Simulation summary

Within r²SCAN+U, Pb2ZrMoO6 (C2) is found to have a magnetic moment of 0.00 μB/atom.
Within r²SCAN+rVV10, Nb₂Te (P4/nmm) is found to have a magnetic moment of 0.00 μB/atom.
Within r²SCAN+rVV10, MgIr2Si4O12 (P-1) is found to have a magnetic moment of 0.00 μB/atom.
Within DFT-r2SCAN, LaNiAl3 (I4mm) is found to have a magnetic moment of 0.00 μB/atom.